HfTiSi2 (Pmn21), (100) surface, 5.5 Å film; r2SCAN meta-GGA (remark: doubtful: it includes the strain energy of another functional's geometry); γ_surf 1.96 J/m^2
Bi3Se4 (R-3m), sheet, 1 layer; PET-OMat-S (machine-learned potential) (remark: doubtful: it includes the strain energy of another functional's geometry); formation energy from the elements -0.30 eV per atom
NbP (100) (I41md), 10.0-Å-thick slab; PET-OMat-S (machine-learned potential); γ_surf 2.56 J/m^2
PdNiGe2 (100) (Pmn21), 7.1-Å-thick slab; DFT (PBE); ⟨dNN⟩ 2.395 Å; film thickness t from the outermost nuclear positions 5.260 Å; minimum atomic pair distance r_min 2.317 Å
InAlO3 (R3c); PBE+D3 (remark: doubtful: it includes the strain energy of another functional's geometry); formation energy from the elements -2.28 eV per atom
MnVP2 (Pmn21); DFT (PBEsol); formation energy from the elements -0.79 eV per atom
CuAl4 (Immm), (001) surface, 7.0 Å film; DFT (PBEsol); ⟨dNN⟩ 2.692 Å; film thickness t from the outermost nuclear positions 5.428 Å; minimum atomic pair distance r_min 2.659 Å
PdSn4 (001) (Ccce), 9.8-Å-thick slab; r2SCAN meta-GGA (remark: doubtful); density of states N(E) averaged over approximately EF ± 0.2 eV 0.535 states/eV per atom